rock-salt aluminum nitride, +2% biaxial strain in the (111) plane, other dimensions held; PBEsol; mean distance to the nearest neighbour 2.049 Å; shortest distance from Al to its first shell of neighbours 2.049 Å; longest distance from Al to its first shell of neighbours 2.049 Å
VNbO4 (Cmmm), +3% uniaxial strain along [010], other dimensions held; PBE; mean distance to the nearest neighbour 2.003 Å; shortest distance from V to its first shell of neighbours 1.987 Å; longest distance from V to its first shell of neighbours 2.108 Å
HfZr2NbO8 (P-4m2), +1.5% biaxial strain in the (001) plane, other dimensions held; PBE; mean distance to the nearest neighbour 2.078 Å; shortest distance from Zr to its first shell of neighbours 2.087 Å; longest distance from Zr to its first shell of neighbours 2.089 Å
Fe6GaSn (P4/mmm), +2.25% shear strain between [100] and [001]; PBEsol; mean distance to the nearest neighbour 2.529 Å; shortest distance from Sn to its first shell of neighbours 2.617 Å; longest distance from Sn to its first shell of neighbours 2.679 Å
cubic lanthanum trihydride, +1% uniaxial strain along [110], other dimensions held; PBE; mean distance to the nearest neighbour 2.411 Å; shortest distance from La to its first shell of neighbours 2.414 Å; longest distance from La to its first shell of neighbours 2.426 Å
InAlN2 (C2), on the lattice of GaAlN2; PBEsol; mean distance to the nearest neighbour 1.841 Å; mean distance from the In site to its 3 nearest neighbours 2.011 Å
TiCl2 (titanium dichloride), two-dimensional structure, on the lattice of TiS2; PBE; mean distance to the nearest neighbour 2.499 Å; height between the outermost atoms 3.075 Å; mean distance from the Cl site to its 3 nearest neighbours 2.499 Å
TaNbP4 (Cm), +1.5% uniaxial strain along [100], other dimensions held; PBE; mean distance to the nearest neighbour 2.483 Å; shortest distance from Nb to its first shell of neighbours 2.587 Å; longest distance from Nb to its first shell of neighbours 2.655 Å
AuAlTe2 (P3m1), -3.6% biaxial strain in the (0001) plane, other dimensions held; PBEsol; mean distance to the nearest neighbour 2.582 Å; shortest distance from Al to its first shell of neighbours 2.526 Å; longest distance from Al to its first shell of neighbours 2.685 Å
Li2InAl (Fm-3m), on the lattice of Li2AgAl; PBE; mean distance to the nearest neighbour 2.723 Å; mean distance from the In site to its 8 nearest neighbours 2.723 Å
HgZn2PAs (P4mm); PBE (remark: doubtful); mean distance to the nearest neighbour 2.559 Å; lattice constant a 3.977 Å; lattice constant c 7.082 Å; mean distance from the Hg site to its 9 nearest neighbours 3.207 Å
Ta5VN6 (P-6), +1% uniaxial strain along [1-100], other dimensions held; r2SCAN; mean distance to the nearest neighbour 2.075 Å; shortest distance from N to its first shell of neighbours 2.035 Å; longest distance from N to its first shell of neighbours 2.171 Å
Cd2SeTe (Pmn2_1), +6.75% shear strain between [001] and [100]; r2SCAN; mean distance to the nearest neighbour 2.702 Å; shortest distance from Te to its first shell of neighbours 2.808 Å; longest distance from Te to its first shell of neighbours 2.834 Å
LaAsP2 (C2/m), +3% biaxial strain in the (010) plane, other dimensions held; PBEsol; mean distance to the nearest neighbour 2.525 Å; shortest distance from P to its first shell of neighbours 2.311 Å; longest distance from P to its first shell of neighbours 2.433 Å
γ-silicon nitride (Fd-3m), +1.8% shear strain between [001] and [110]; PBE; mean distance to the nearest neighbour 1.814 Å; shortest distance from N to its first shell of neighbours 1.775 Å; longest distance from N to its first shell of neighbours 1.893 Å
ScH2F (P4/mmm), on the lattice of InH2F; PBE; mean distance to the nearest neighbour 1.967 Å; mean distance from the Sc site to its 4 nearest neighbours 1.897 Å
In2GaAlAs4 (Pmm2), on the lattice of In2GaAlSb4; PBEsol; mean distance to the nearest neighbour 2.707 Å; mean distance from the As site to its 4 nearest neighbours 2.741 Å
Rb2ZrWCl6 (P-3m1), on the lattice of Cs2ZrWCl6; PBE; mean distance to the nearest neighbour 2.764 Å; mean distance from the Rb site to its 12 nearest neighbours 3.772 Å
Sr2ScTaO6 (P4/mmm), +5.4% shear strain between [110] and [001]; PBE; mean distance to the nearest neighbour 2.140 Å; shortest distance from Sr to its first shell of neighbours 2.704 Å; longest distance from Sr to its first shell of neighbours 3.168 Å
Zr2TaNbS4Se4, two-dimensional structure, +1.5% biaxial strain in its plane; r2SCAN; mean distance to the nearest neighbour 2.545 Å; height between the outermost atoms 3.067 Å; shortest distance from Se to its first shell of neighbours 2.608 Å; longest distance from Se to its first shell of neighbours 2.714 Å
α-SnO (P4/nmm), +1.6% biaxial strain in the (001) plane, other dimensions held; PBE+D3(BJ); mean distance to the nearest neighbour 2.260 Å; shortest distance from O to its first shell of neighbours 2.260 Å; longest distance from O to its first shell of neighbours 2.260 Å
Ag2CuSn (Pmn2_1), +6.75% shear strain between [001] and [100]; PBEsol; mean distance to the nearest neighbour 2.758 Å; shortest distance from Sn to its first shell of neighbours 2.740 Å; longest distance from Sn to its first shell of neighbours 2.972 Å
GaScO3 (Cm), on the lattice of GaAlO3; PBEsol; mean distance to the nearest neighbour 1.867 Å; mean distance from the Sc site to its first shell of neighbours 2.024 Å
SnSi7C8 (R3m), +3.6% shear strain between [0001] and [1-100]; PBEsol; mean distance to the nearest neighbour 1.893 Å; shortest distance from C to its first shell of neighbours 1.841 Å; longest distance from C to its first shell of neighbours 2.052 Å
Sn2GeSi3N8 (Pm), +2.25% shear strain between [010] and [100]; PBE; mean distance to the nearest neighbour 1.799 Å; shortest distance from N to its first shell of neighbours 1.731 Å; longest distance from N to its first shell of neighbours 2.058 Å
LiAl2 (Fm-3m), on the lattice of AuAl2; r2SCAN; mean distance to the nearest neighbour 2.600 Å; mean distance from the Li site to its 8 nearest neighbours 2.600 Å
Pb2CuWO6 (I4/m), +3% uniaxial strain along [001], other dimensions held; PBEsol; mean distance to the nearest neighbour 2.085 Å; shortest distance from Cu to its first shell of neighbours 1.946 Å; longest distance from Cu to its first shell of neighbours 1.946 Å
Ge2SbAlTe5 (P3m1), +2% biaxial strain in the (0001) plane, other dimensions held; rev-vdW-DF2; mean distance to the nearest neighbour 2.942 Å; shortest distance from Te to its first shell of neighbours 2.814 Å; longest distance from Te to its first shell of neighbours 3.250 Å
ScSbSeSTe, two-dimensional structure, +2% biaxial strain in its plane; PBE; mean distance to the nearest neighbour 2.724 Å; height between the outermost atoms 6.696 Å; shortest distance from Se to its first shell of neighbours 2.665 Å; longest distance from Se to its first shell of neighbours 2.844 Å
WReS4 (Cm), +3% biaxial strain in the (100) plane, other dimensions held; r²SCAN+D3(BJ); mean distance to the nearest neighbour 2.395 Å; shortest distance from W to its first shell of neighbours 2.406 Å; longest distance from W to its first shell of neighbours 2.450 Å
CdGe2SnTe5 (P3m1), on the lattice of ZnGe2SnTe5; rev-vdW-DF2; mean distance to the nearest neighbour 2.926 Å; mean distance from the Cd site to its 3 nearest neighbours 2.876 Å
Y5Al3O12 (P-1), on the lattice of Al3In5O12; PBE; mean distance to the nearest neighbour 1.964 Å; mean distance from the Y site to its first shell of neighbours 2.295 Å